[LDA] Ir2S3 (Pbcn, orthorhombic): cell volume per atom = 15.2 Å³ per atom